Computed values

Crystal; Symmetry; Case; Functional; Result
ordered In0.25Al0.75As; P-43m; substitutional Cr on the In site, an ordered alloy; DFT-HSE06; "shortest Cr–As bond length, q = +1 2.46 angstrom; magnitude of the Cr displacement from its lattice site for defect charge +1 0.02 angstrom; shortest Cr–As bond length, q = 0 2.48 angstrom; magnitude of the Cr displacement from its lattice site for defect charge 0 0.10 angstrom; shortest Cr–As bond length, q = -1 2.52 angstrom; magnitude of the Cr displacement from its lattice site for defect charge -1 0.00 angstrom"
luzonite Ga0.75Al0.25As; -; substitutional Cr on the Al site, an ordered alloy; DFT-r2SCAN; "shortest Cr–As bond length, q = -2 2.47 angstrom; magnitude of the Cr displacement from its lattice site for defect charge -2 0.00 angstrom"